Mo substituting for Ni at the Σ3 (112)[1-10] symmetric tilt grain boundary in NiAl with the CsCl structure, solute concentration at the boundary of 1 atom/0.80 nm²
functional: PBEsol
remark: not checked against measurements
ΔE_seg for the lowest-energy segregation site, bulk NiAl substitutional reference (negative = attractive): -0.45 eV